Simulation summary

Within HSE06 on r2SCAN geometries, an O atom (bonded to 2 In and 2 Zn; 2.87 Å from the defect) at an O vacancy holding two H (charge 0; as two H on metals; the missing O was bonded to 2 In and 2 Zn; nearest metals Zn at 2.0 Å, In at 2.1 Å, In at 2.2 Å, Zn at 2.5 Å and Zn at 3.4 Å) in a-InGaZnO (In:Ga:Zn = 2:1:1) (remark: such values missed their lab check; a learned potential made the glass) is found to have a C_Q(¹⁷O) of -1.89 MHz.
Within LAK on r2SCAN geometries, an O atom (bonded to 2 In and 2 Zn; to 3 In and 1 Zn without the defect; 2.19 Å from the defect) at an O vacancy (charge +2; the missing O was bonded to 1 In, 1 Ga and 1 Zn; nearest metals Zn at 2.2 Å, In at 2.2 Å, Ga at 2.3 Å, Zn at 3.3 Å and In at 3.4 Å) in a-InGaZnO (In:Ga:Zn = 4:2:3) (remark: such values missed their lab check; a learned potential made the glass) is found to have a C_Q(¹⁷O) of -3.16 MHz.
An O atom (bonded to 3 In; 2.97 Å from the defect) at an O vacancy holding one H (charge +1; as H on metal; the missing O was bonded to 3 In and 1 Ga; nearest metals Ga at 1.8 Å, In at 2.4 Å, In at 2.5 Å, In at 2.5 Å and Ga at 3.6 Å) in a-InGaZnO (In:Ga:Zn = 2:1:2) was studied in LAK on r2SCAN geometries (remark: such values missed their lab check; a learned potential made the glass), where its C_Q(¹⁷O) equals 4.94 MHz.
An O atom (bonded to 4 Zn; 2.89 Å from the defect) at interstitial H (charge -1; as a hydroxyl; nearest metals Zn at 2.3 Å, Zn at 2.5 Å, Zn at 2.6 Å, In at 2.7 Å and Zn at 3.0 Å) in indium zinc oxide (amorphous, 1 In per 3 Zn) was studied in HSE06 on r2SCAN geometries (remark: such values missed their lab check; a learned potential made the glass; it may ionize in a larger cell; metals trap two of the electrons, and in HSE06 such forms are almost never as stable as charge +1), where its C_Q(¹⁷O) equals 2.63 MHz.
An O atom (bonded to 1 In and 2 Zn at 1.90 to 1.99 Å) in a-InGaZnO (In:Ga:Zn = 3:1:2) (defect-free, melt-quenched sample 7) was studied in r2SCAN with semicore states (remark: such values missed their lab check; a learned potential made the glass), where its C_Q(¹⁷O) equals 3.71 MHz.
An O atom (bonded to 3 In and 1 Zn; 3.20 Å from the defect) at an O vacancy (charge 0; the missing O was bonded to 1 In and 2 Ga; nearest metals Ga at 1.5 Å, Ga at 1.6 Å, In at 2.7 Å, Zn at 3.3 Å and In at 3.5 Å) in a-InGaZnO (In:Ga:Zn = 1:3:2) was studied in LAK on r2SCAN geometries (remark: such values missed their lab check; a learned potential made the glass), where its C_Q(¹⁷O) equals -2.64 MHz.
Within r2SCAN, an O atom (bonded to 2 Ga and 1 Zn; to 2 Ga and 2 Zn without the defect; 3.96 Å from the defect) at interstitial H (charge -1; as H on metal; nearest metals In at 1.8 Å, In at 1.9 Å, Zn at 2.8 Å, Zn at 3.0 Å and Zn at 3.3 Å) in amorphous InGaZnO4 of low density (5.24 g/cm³) (remark: such values missed their lab check; a learned potential made the glass; usually not the lowest form at this charge; includes a lasting rearrangement of the glass) is found to have a C_Q(¹⁷O) of 5.48 MHz and an electric-field-gradient (EFG) asymmetry η of 0.48.
Within r2SCAN, an O atom (bonded to 1 Ga and 3 Zn; 3.23 Å from the defect) at interstitial H (charge +1; as a hydroxyl; nearest metals Zn at 2.5 Å, Zn at 2.6 Å, In at 2.8 Å, Zn at 2.8 Å and Zn at 2.9 Å) in amorphous In-Ga-Zn oxide (In:Ga:Zn = 1:1:2) (remark: such values missed their lab check; a learned potential made the glass) is found to have a C_Q(¹⁷O) of 3.47 MHz and an electric-field-gradient (EFG) asymmetry η of 0.78.
An O atom (bonded to 3 Ga at 1.83 to 2.03 Å) in gallium zinc oxide (amorphous, 2 Ga per 1 Zn) (defect-free, melt-quenched sample 1) was studied in LAK on r2SCAN geometries (remark: such values missed their lab check; a learned potential made the glass), where its C_Q(¹⁷O) equals 5.51 MHz.
An O atom (bonded to 2 In and 1 Ga; 3.29 Å from the defect) at an O vacancy (charge 0; the missing O was bonded to 3 In and 1 Ga; nearest metals Ga at 1.4 Å, In at 1.8 Å, In at 2.3 Å, In at 2.9 Å and Ga at 3.7 Å) in a-InGaZnO (In:Ga:Zn = 3:2:1) was studied in LAK on r2SCAN geometries (remark: such values missed their lab check; a learned potential made the glass; the structure isn't a minimum in HSE06), where its C_Q(¹⁷O) equals 5.16 MHz.
Within r2SCAN with semicore states, an O atom (bonded to 3 Zn at 1.89 to 1.94 Å) in amorphous In-Ga-Zn oxide (In:Ga:Zn = 1:2:1) (defect-free, quenched sample 3) (remark: such values missed their lab check; a learned potential made the glass) is found to have a C_Q(¹⁷O) of 3.32 MHz.
Within r2SCAN, an O atom (of a hydroxyl; neighbours Ga at 1.91 Å (which has 5 O), Ga at 2.08 Å (5 O), In at 2.52 Å (6 O); H at 0.978 Å; 0.98 Å from the defect) at interstitial H (charge +1; as a hydroxyl; nearest metals Ga at 2.4 Å, In at 2.4 Å, Ga at 2.6 Å, Ga at 2.6 Å and In at 2.8 Å) in indium gallium oxide (amorphous, 2 In per 1 Ga) (remark: such values missed their lab check; a learned potential made the glass; includes a lasting rearrangement of the glass; the sign means little, as η is near 1) is found to have a C_Q(¹⁷O) of -4.76 MHz and an electric-field-gradient (EFG) asymmetry η of 0.92.
Within LAK on r2SCAN geometries, an O atom (neighbours Zn at 1.92 Å (which has 4 O), Zn at 1.95 Å (4 O), Zn at 1.96 Å (4 O), Zn at 2.10 Å (3 O); 2.55 Å from the defect) at interstitial H (charge -1; as H on metal; nearest metals Zn at 1.7 Å, Zn at 2.0 Å, Zn at 2.2 Å, Zn at 3.0 Å and Ga at 3.2 Å) in gallium zinc oxide (amorphous, 1 Ga per 5 Zn) (remark: such values missed their lab check; a learned potential made the glass; usually not the lowest form at this charge) is found to have a C_Q(¹⁷O) of -2.29 MHz and an electric-field-gradient (EFG) asymmetry η of 0.83.
An O atom (bonded to 3 Ga; 2.73 Å from the defect) at an O vacancy holding two H (charge +2; as one H on metal and a hydroxyl; the missing O was bonded to 3 Ga; nearest metals Ga at 2.0 Å, Ga at 2.2 Å, Ga at 2.6 Å, Ga at 3.2 Å and Ga at 3.4 Å) in indium gallium oxide (amorphous, 1 In per 5 Ga) was studied in LAK on r2SCAN geometries (remark: such values missed their lab check; a learned potential made the glass), where its C_Q(¹⁷O) equals 4.97 MHz.
An O atom (bonded to 3 In; 2.79 Å from the defect) at an O vacancy holding two H (charge +2; as one H on metal and a hydroxyl; the missing O was bonded to 4 In; nearest metals In at 2.0 Å, In at 2.3 Å, In at 2.4 Å, In at 3.0 Å and In at 3.7 Å) in glassy In$_{2}$O$_{3}$ was studied in LAK on r2SCAN geometries (remark: such values missed their lab check; a learned potential made the glass), where its C_Q(¹⁷O) equals 5.06 MHz.
An O atom (bonded to 3 Ga at 1.82 to 1.97 Å) (the higher in coupling of 2 such) in gallium zinc oxide (amorphous, 5 Ga per 1 Zn) (defect-free, melt-quenched sample 1) was studied in r2SCAN with semicore states (remark: such values missed their lab check; a learned potential made the glass), where its C_Q(¹⁷O) equals 6.42 MHz.
Within HSE06 on r2SCAN geometries, an O atom (bonded to 2 In and 1 Zn; 2.96 Å from the defect) at interstitial H (charge -1; as H on metal; nearest metals In at 1.8 Å, Zn at 2.3 Å, Zn at 2.6 Å, Zn at 2.7 Å and In at 3.2 Å) in indium zinc oxide (amorphous, 1 In per 1 Zn) (remark: such values missed their lab check; a learned potential made the glass; usually not the lowest form at this charge) is found to have a C_Q(¹⁷O) of 2.82 MHz.
Within r2SCAN, an O atom (bonded to 4 In; 2.84 Å from the defect) at interstitial H (charge -1; as H on metal; nearest metals Ga at 1.7 Å, In at 1.8 Å, Zn at 2.7 Å, In at 3.2 Å and In at 3.3 Å) in amorphous In-Ga-Zn oxide (In:Ga:Zn = 3:1:1) (remark: such values missed their lab check; a learned potential made the glass; usually not the lowest form at this charge) is found to have a C_Q(¹⁷O) of 1.79 MHz and an electric-field-gradient (EFG) asymmetry η of 0.45.
Within HSE06 on r2SCAN geometries, an O atom (bonded to 1 Ga and 2 Zn at 1.86 to 2.02 Å) in amorphous In-Ga-Zn oxide (In:Ga:Zn = 2:2:1) (defect-free, quenched sample 8) (remark: such values missed their lab check; a learned potential made the glass) is found to have a C_Q(¹⁷O) of -2.75 MHz.
An O atom (bonded to 1 Ga and 2 Zn at 1.84 to 1.98 Å) in a-InGaZnO (In:Ga:Zn = 1:3:6) (defect-free, melt-quenched sample 3) was studied in HSE06 on r2SCAN geometries (remark: such values missed their lab check; a learned potential made the glass), where its C_Q(¹⁷O) equals 4.37 MHz.
Within r2SCAN, an O atom (bonded to 1 In and 2 Ga; 3.68 Å from the defect) at interstitial H (charge -1; as a hydroxyl; nearest metals Ga at 2.4 Å, Ga at 2.5 Å, In at 2.6 Å, Ga at 2.7 Å and In at 2.9 Å) in amorphous In-Ga-Zn oxide (In:Ga:Zn = 1:4:1) (remark: such values missed their lab check; a learned potential made the glass; metals trap two of the electrons, and in HSE06 such forms are almost never as stable as charge +1; includes a lasting rearrangement of the glass) is found to have a C_Q(¹⁷O) of 5.34 MHz and an electric-field-gradient (EFG) asymmetry η of 0.63.
An O atom (bonded to 3 Ga; 3.43 Å from the defect) at an O vacancy (charge +2; the missing O was bonded to 2 Ga; nearest metals Ga at 2.4 Å, Ga at 2.7 Å, Ga at 3.0 Å, Ga at 3.3 Å and Ga at 3.5 Å) in glassy Ga$_{2}$O$_{3}$ was studied in LAK on r2SCAN geometries (remark: such values missed their lab check; a learned potential made the glass), where its C_Q(¹⁷O) equals 5.75 MHz.
An O atom (bonded to 1 In, 1 Ga and 1 Zn at 1.84 to 2.13 Å) in a-InGaZnO (In:Ga:Zn = 1:1:4) (defect-free, melt-quenched sample 4) was studied in r2SCAN (remark: such values missed their lab check; a learned potential made the glass), where its C_Q(¹⁷O) equals 5.22 MHz and its electric-field-gradient (EFG) asymmetry η equals 0.46.
An O atom (bonded to 4 In; 3.03 Å from the defect) at an O vacancy holding one H (charge +1; as H on metal; the missing O was bonded to 3 In; nearest metals In at 1.8 Å, In at 2.2 Å, In at 2.3 Å, In at 3.2 Å and In at 3.6 Å) in a-InGaZnO (In:Ga:Zn = 10:1:1) was studied in LAK on r2SCAN geometries (remark: such values missed their lab check; a learned potential made the glass), where its C_Q(¹⁷O) equals -1.25 MHz.